Calculated properties

LDA gives a neutral Co-on-Al antisite (next to 6 Al and 4 Co) in ScCo4Al8 in I4/mmm (26-atom cell, from the pure elements) (remark: doubtful: it includes the strain energy of another functional's geometry) a defect formation energy of 0.71 eV.